Computed values

| Compound | Space group | Case | Method | Work function φ [eV] | measured |
|---|---|---|---|---|---|
| Cu3Ge | I4/mmm | (100) surface, 14.7 Å film | r²SCAN+SOC | 4.7 | Cu3Ge (Pmmn): work function 4.47 eV (epitaxial film on sapphire, average value, Kelvin probe force microscopy) |
| NiCu4Al2(11-20) surface | R3m | film 6.6 angstroms in thickness | r²SCAN | 4.4 | - |